Calculated properties

Tl<sub>9</sub>Sb<sub>2</sub>AsS<sub>9</sub> [P3m1, trigonal] ((11-20) in-plane biaxial strain of +1%) was studied in GGA-PBE, where its calculated band gap E<sub>g</sub> equals 1.6 eV.

Within HSE06@PBE, PbB<sub>2</sub>GeO<sub>6</sub> [R-3, rhombohedral] ((0001) in-plane biaxial strain of -3%) is found to have a calculated band gap E<sub>g</sub> of 5.4 eV.